Crystal, Symmetry, System, Method, Remark, Result
S on N's site with added H near the interface of SiO2 on the polar faces of GaN, -, "3.9 Å into the GaN from interface 1, the Ga face, (0001), of GaN against SiO2", DFT-r2SCAN, one site in one model; not checked against measurements, "binding energy of H relative to an interstitial H 4.8 Å into the GaN, EF at the VBM of GaN (positive = bound) -0.05 eV; Eb (positive = bound) vs. H_i at 4.8 Å depth in GaN, EF = (EV + EC)/2 of GaN -0.05 eV; energy to release H into an interstitial site 4.8 Å into GaN, Fermi level at the GaN conduction-band minimum 0.33 eV"
gaseous AlO2, -, name: aluminium dioxide, binary-encounter-Bethe (BEB) theory on Hartree-Fock orbitals with an ωB97M-V threshold, this method missed its lab check, maximum total EI cross section 5.73 Å²
the aqueous cleavage of the Si-Si bond of Si(OH)3-Si(SiH3)(GeH3)2 (a cluster model of SiGe) by water, -, "3 further explicit waters, in pure water, associative path", ωB97M-V/SMD//B3LYP-D4, "this method missed its lab check; in ωB97M-V/SMD it lies below a neighboring minimum, so is no barrier from that side", free energy of the H-transfer transition state TS3 relative to the isolated reactants at 25 °C 42.3 kJ/mol
α-Al2O3, -, "C substituting for O paired with Zn substituting for Al, charge +1", DFT-r2SCAN, such values missed their lab check, "initial-state O 1s core-level binding energy shift relative to the pristine crystal for an atom 1.9 Å from the defect center 1.87 eV; initial-state O 1s core-level binding energy shift relative to the pristine crystal for an atom 2.3 Å from the defect center 2.32 eV; initial-state O 1s core-level binding energy shift relative to the pristine crystal for an atom 2.4 Å from the defect center -0.32 eV; initial-state O 1s core-level binding energy shift relative to the pristine crystal for an atom 2.5 Å from the defect center 0.11 eV; initial-state ΔEB(O 1s), defective minus perfect crystal, for a single atom 2.8 Å from the defect centre (lower signed value of 2 site types there) 0.20 eV; O 1s BE shift vs. defect-free bulk in the initial-state approximation (single atom 2.8 Å from the defect centre, higher-valued of 2 environments at this distance) 0.79 eV"
"slab model of the monoclinic HfO2 (010) surface (P21/c, free-standing, 5 cation layers)", -, bare, r²SCAN on r²SCAN+rVV10 geometries, not checked against measurements, surface energy (mean of both faces) 1.6 J m⁻²; relative energy ΔE referenced to monoclinic P21/c bulk 515.9 meV per cation; absolute value of the vacuum-level discontinuity across the film 0.00 eV
clean W(110), -, "Ti atom (in Br2Ti; bonded to 2 Br, and to 4 W of the surface) of reacted TiBr4 (split into Br2Ti (on W) and 2 × Br (on W)), coverage 0.88 per nm²", r²SCAN ΔSCF on r²SCAN+rVV10 geometries, "its lab check passed, but had no case like this; its calibration, in a metal, may not carry over; other products may be lower; less sure for a transition metal in a compound", Ti 2p3/2 core-level binding energy relative to EF (calibrated against one experimental peak) 454.17 eV
"hydrogenated amorphous silicon carbide (a-SiC:H, 42 at.% H, Si40C44H60 cell)", -, "reaction Si-Si + H2S → Si-SH + H-Si of one molecule with one Si-Si bond, at one 2.39 Å bond picked for a low product, with the attacked Si bonded to 2 C and 2 Si, and the leaving Si to 1 H, 2 C and 1 Si at angles of 98°, 116° and 116° to the bond, in the product", r²SCAN+rVV10, the glass is a bond-switching model, Si(attacked)–Si(leaving) distance 3.61 Å; Si–S distance (attacked atom to the molecule's S) 2.17 Å; internuclear distance r from the transferred H to the S of the attacking molecule 2.56 Å; distance of the transferred hydrogen atom from the leaving silicon atom 1.47 Å
alpha-quartz SiO2, P3221, "Zr on Si's site next to Zr on Si's site, charge +1, spin 1/2, about C1 symmetry, nucleus: Zr with 4 O at 1.91 to 2.10 Å, part of the defect, 2.1 Å from the atom with the most spin", r²SCAN on HSE06 geometries, the isotropic part lacks core polarization; in a test radical the isotropic part was over 25% off the all-electron value, anisotropic component (A∥ − A_iso)/2 of the ⁹¹Zr hyperfine tensor -4.68 MHz
amorphous Ga-Zn oxide (Ga:Zn = 1:5), -, "O atom (bonded to 4 Zn; 2.59 Å from the defect) at an O vacancy holding two H (charge 0; as two H on metals; the missing O was bonded to 4 Zn; nearest metals Zn at 1.6 Å, Zn at 2.1 Å, Zn at 2.1 Å, Zn at 2.7 Å and Zn at 3.5 Å)", HSE06 on r²SCAN geometries, such values missed their lab check; a learned potential made the glass; includes a lasting rearrangement of the glass, ¹⁷O quadrupolar coupling constant C_Q -1.91 MHz
SiC, P63mc, "interstitial He at the C core of the basal 90° Shockley partial, 4H polytype, Burgers vector 1/3⟨1-100⟩, line along ⟨11-20⟩, glide plane (0001), core structure: glide set, with the single-period reconstruction, one defect per 12.3 Å of line", HSE06 on r²SCAN geometries, "the same calculation in r2SCAN missed its lab check in Si; the clean core has a lower form, which was corrected for", binding energy to the dislocation (positive = attractive) at a Fermi level 0.51 eV above the VBM 0.66 eV; binding energy to the dislocation (positive = attractive) at a Fermi level 2.61 eV above the VBM 0.66 eV
the aqueous cleavage of the Si-O bond of SiF3-OTi(OH)3 (a cluster model of a silicate of Ti) by HF, -, "3 further explicit waters, etchant at 1 mol/L, associative path", ωB97M-V/SMD//B3LYP-D4, "this method missed its lab check; in ωB97M-V/SMD it lies below a neighboring minimum, so is no barrier from that side; includes the metal's uptake of water; the metal may hold too few waters; forms with a further bridge, which can be much lower, were left out", ΔG(isolated reactants → H-transfer TS4) at 25 °C -12.9 kJ/mol
RhSi, "Pnma, #62", "Fe substituting for Rh, rich limits set by the pure elements or spontaneous vacancies, ignoring other compounds", RPBE on r²SCAN geometries, not checked against measurements, "solution energy of Fe under Rh-rich conditions, relative to bulk Fe 1.21 eV; solution energy of Fe under Si-rich conditions, relative to bulk Fe -0.37 eV"